Computed values

Task: estimate the DFT-r2SCAN result for Mg2Rh2O5 in Pbam.
Answer: total magnetic moment per atom 0.00 μB per atom

Task: estimate the r2SCAN+rVV10 result for the (010) surface of CaPbSnGeTe4 in Pmmm.
Answer: specific surface energy 0.36 J m⁻²